Q: What does DFT (r2SCAN) give for a neutral Se vacancy (next to 1 Mo and 2 Ta) in a sheet of TaMoSe4 (36-atom cell, from the pure elements)?
A: The formation energy is 2.60 eV.

Task: estimate the MGGAC result for a (100)-oriented surface of InAl₄N₅ (I4̄) (14.2 Å slab).
Answer: electron affinity 4.63 eV

Task: estimate the hybrid DFT (HSE06) result for Re substituting for Ni in L12 Ni3Fe (Pm-3m) (1 in 24) (remark: doubtful: it includes the strain energy of another functional's geometry).
Answer: substitution energy 1.90 eV

Task: estimate the hybrid DFT (HSE06) result for the (100) surface of InPO4 (I-4) (7.8 Å film).
Answer: calculated smallest direct gap 5.233 eV

Q: What does DFT-PBEsol give for neutral antisite Mn on the Fe sublattice in Mn₂FeSi (I4/mmm) (32 atoms per supercell, pure elements as reference) (remark: doubtful)?
A: The formation energy is 0.06 eV.

Task: estimate the DFT (LDA) result for TiNb5Rh4Cu4Al2 (Fmm2).
Answer: density of states within about 0.4 eV of the Fermi level 0.739 states/eV per atom

Task: estimate the B3LYP result for zinc-blende MgSe (F-43m).
Answer: calculated widest gap near the Fermi level 4.120 eV and calculated gap between filled and empty levels 4.120 eV
As measured, it has a band gap of 4.05 eV (zinc blende, 300 K).

Task: estimate the DFT-PBEsol result for a Fe-for-Mn substitution in a sheet of MnS₂ (14.3% Fe substitution).
Answer: work function 5.70 eV

Task: estimate the EV93 result for a Bi-for-Te substitution in SbTeBr (C2/m) (site fraction 1/12) (remark: doubtful: the moment doesn't fit the electron count, so bands are partly filled on this k-mesh).
Answer: calculated widest gap near the Fermi level 0.778 eV and calculated gap between filled and empty levels 0.000 eV

Q: What does HSE06+D3 give for WMoS₂Te₂ (P2/m)?
A: The volume is 21.1 Å³ per atom.

Task: estimate the DFT (r2SCAN) result for a (110)-oriented surface of Ru₃Ir₂NiAl₂ (P4/mmm) (3.9 Å slab).
Answer: surface energy 2.71 J/m²

Q: What does DFT (r2SCAN) give for an Al-for-Fe substitution (next to 4 Co and 4 Fe) in Fe₇Co₂ (P3̄m1) (site fraction 1/28) (remark: doubtful)?
A: The substitution energy is -0.51 eV.